- Ti2NBr [P-6m2, hexagonal], +1% biaxial strain in the (0001) plane: GGA-PBE (remark: without LO-TO splitting) top optical phonon 378 cm⁻¹
- BaPbZr2O6 [Cm, monoclinic]: MACE-MPA-0+D3(BJ) (machine-learned potential) (remark: doubtful; without LO-TO splitting) top optical phonon 722 cm⁻¹
- Ba2LaSbO6 [R-3, rhombohedral], +2% biaxial strain in the (0001) plane: PET-OMat-S (machine-learned potential) (remark: without LO-TO splitting) top optical phonon 651 cm⁻¹
- YHF [F-43m, cubic], at 4 GPa: MACE-MPA-0 (machine-learned potential) (remark: without LO-TO splitting) top optical phonon 894 cm⁻¹
- Cd4S3Se [P3m1]: RPBE (remark: without LO-TO splitting) top optical phonon 267 cm⁻¹
- CdMnBi2 [P4/nmm, tetragonal]: PET-OMat-S (machine-learned potential) (remark: not the ground state; without LO-TO splitting) top optical phonon 150 cm⁻¹
- HfMoSi2C4 [P3m1, trigonal]: PET-OMat-S (machine-learned potential) (remark: without LO-TO splitting) top optical phonon 861 cm⁻¹
- MnHfO3 [R-3, rhombohedral]: SevenNet-l3i5 (machine-learned potential) (remark: without LO-TO splitting) top optical phonon 616 cm⁻¹